With r2SCAN+U+rVV10, we obtain for the nickel iron hafnium oxide NiFeHfO5 [No. 14] a net magnetic moment of 0.12 μB/atom.
Calculations on SrCuAsF7 [No. 2] with r2SCAN yield a net magnetic moment of 0.00 μB/atom.
With r2SCAN, we obtain for the cobalt silicide Co3Si5 [No. 166] a net magnetic moment of 0.00 μB/atom.
Calculations on Ba3Zn2O5 [P4/mmm] with r2SCAN yield a net magnetic moment of 0.00 μB/atom.
With r2SCAN+rVV10, we obtain for the chromium tin telluride Cr2SnTe5 [No. 143] (remark: the magnetic order is undecided) a net magnetic moment of 0.69 μB/atom.
With r2SCAN+rVV10, we obtain for Te2SO3 [No. 4] a net magnetic moment of 0.00 μB/atom.
Calculations on the gallium germanide Ga2Ge7 [No. 51] with r2SCAN yield a net magnetic moment of 0.00 μB/atom.
Calculations on Cs3MgInSn3 [P212121] with HSEsol yield a net magnetic moment of 0.00 μB/atom.
With r2SCAN, we obtain for TlRuO4 [I41/a] a net magnetic moment of 0.00 μB/atom.
Calculations on hexagonal W2N3 with r2SCAN yield a net magnetic moment of 0.00 μB/atom.
Calculations on Fe6AlSn [P-6m2] with r2SCAN yield a net magnetic moment of 1.92 μB/atom.
Calculations on O3-type NaCrS2 with r2SCAN (remark: the magnetic order is undecided) yield a net magnetic moment of 0.75 μB/atom.
Calculations on NiFe2SiO6 [No. 67] with r2SCAN+U yield a net magnetic moment of 0.00 μB/atom.
With r2SCAN, we obtain for Fe11Co5 [Pm-3m] a net magnetic moment of 2.40 μB/atom.
Calculations on the titanium manganese oxide Ti3MnO [No. 221] with r2SCAN yield a net magnetic moment of 0.37 μB/atom.
With r2SCAN+rVV10, we obtain for Y2NbS5 [P1] (remark: the magnetic order is undecided) a net magnetic moment of 0.00 μB/atom.
With r2SCAN, we obtain for Sr2Ge2Si [No. 2] a net magnetic moment of 0.00 μB/atom.
Calculations on the gallium hafnium nitride GaHfN2 [No. 186] with r2SCAN yield a net magnetic moment of 0.00 μB/atom.
With r2SCAN, we obtain for Sc2TaN3 [P63/mmc] a net magnetic moment of 0.00 μB/atom.
With SCAN, we obtain for sillimanite (Al2SiO5) a net magnetic moment of 0.00 μB/atom.
Calculations on Cu2Mn(PO4)2 [P1] with r2SCAN+U yield a net magnetic moment of 0.00 μB/atom.
Calculations on SrY2NiO5 [P212121] with r2SCAN+U yield a net magnetic moment of 0.00 μB/atom.
Calculations on Co2Sc2Se5 [C2/m] with r2SCAN+rVV10 yield a net magnetic moment of 0.00 μB/atom.
Calculations on vacancy-ordered double perovskite Cs2SnBr6 [No. 225] with r2SCAN+rVV10 yield a net magnetic moment of 0.00 μB/atom.
With r2SCAN, we obtain for HfSi2N4 [No. 14] a net magnetic moment of 0.00 μB/atom.
Calculations on the cobalt gold molybdenum telluride CoAu2Mo2Te5 [No. 11] with r2SCAN+rVV10 yield a net magnetic moment of 0.10 μB/atom.
Calculations on ZrTcBN [No. 63] with r2SCAN yield a net magnetic moment of 0.00 μB/atom.
With r2SCAN+U, we obtain for CoWO3(BO3) [No. 2] a net magnetic moment of 0.00 μB/atom.
With r2SCAN, we obtain for the niobium selenide NbSe4 [No. 124] a net magnetic moment of 0.00 μB/atom.
With PBEsol, we obtain for TiW2Co [Fm-3m] (remark: the magnetic order is undecided) a net magnetic moment of 0.00 μB/atom.
Calculations on InSi2Sb [Pc] with r2SCAN+rVV10 yield a net magnetic moment of 0.00 μB/atom.
With r2SCAN, we obtain for HBO2 [No. 29] a net magnetic moment of 0.00 μB/atom.